epsilon-Au3In by r²SCAN => rms electron velocity at the Fermi level 12.75 10⁵ m/s, plasma frequency for light polarized along a 8.86 eV, Drude plasma frequency for E ∥ b 7.77 eV, plasma frequency ω_p along c 7.68 eV